Computed values

monoclinic Mg2Al2ZnS6 (space group C2/m, #12)
functional: HSE06
theoretical minimum direct band gap: 2.875 eV